| Formula | Method | Si-I distance in the transition state (breaking bond) [Å] | Magnitude of the transition state's imaginary frequency (rigid slab) [cm-1] | Net Bader charge on the adsorbate in the transition state [e] | Zero-point correction to the forward barrier [eV] |
|---|---|---|---|---|---|
| SiClI₃* → SiClI₂* + I* on the Si-terminated Mo₅Si₃(110) surface | rev-vdW-DF2 | 4.90 | 37 | -0.69 | -0.01 |